Simulation summary

Q: What does GGA-PBEsol give for Cu diffusion along the coincidence interface of Ru(0001) with Si-terminated 3C-SiC(111) (commensurate 4:3 interface supercell, rotated 30°, SiC strained 1.4%/1.4%) (remark: the same calculation in r2SCAN missed its lab check; an idealized interface)?
A: The migration barrier of the pair of substitutional Cu and a vacancy on Ru sites (along [2-1-10]) is 1.83 eV and the migration barrier of the pair of substitutional Cu and a vacancy on Ru sites (along [01-10]) is 1.83 eV.

Task: estimate the r²SCAN result for Cu diffusion along the coincidence interface of Ru(0001) with Ta-terminated WC-type TaN(0001) (matched at 16:13 surface cells, rotated by 13.9°, TaN strained by 2.2% and 2.2%) (remark: this method missed its lab check; an idealized interface; metastable, as the host can rebuild around the defect).
Answer: migration barrier of the pair of substitutional Cu and a vacancy on Ru sites (along [2-1-10]) 2.39 eV and migration barrier of the pair of substitutional Cu and a vacancy on Ru sites (along [01-10]) 2.39 eV